Calculated properties

[rev-vdW-DF2] Al(N(CH3)2)(EtCp) adsorbed on Al-terminated Ni2Al3(10-11): C-N bond length of the adsorbed species = 1.48 Å
[rev-vdW-DF2] SiH3N(CH3)2/C54-TiSi2(111) (Si termination, CH3 precoverage 8.8 nm⁻²), 1.36 nm² cell (remark: the surface itself rearranges; an adsorbed state may be short-lived; it may split as it lands; may include a further rebuilding of the surface): C-N bond length of the adsorbed species = 1.46 Å, N-Si bond length of the adsorbed species = 1.74 Å, longest Si-H bond length in the adsorbate = 1.50 Å